Calculated properties

[MACE-MPA-0 (machine-learned potential)] YHf2 [R-3m]: atomic volume = 25.0 Å^3/atom